Calculated properties

| compound | space group | case | functional | remark | isotropic ⁶⁹Ga hyperfine coupling a [MHz] | axial ⁶⁹Ga hyperfine coupling b (A∥ = a + 2b) [MHz] |
|---|---|---|---|---|---|---|
| wurtzite GaN | P63mc | B on Ga's site next to Mn on Ga's site, charge -1, spin 5/2, about C1 symmetry, nucleus: Ga with 4 N at 1.90 to 1.96 Å, 3.24 Å from the atom with the most spin | DD-PBE0 on HSE06 geometries | the isotropic part lacks core polarization | 9.96 | 0.58 |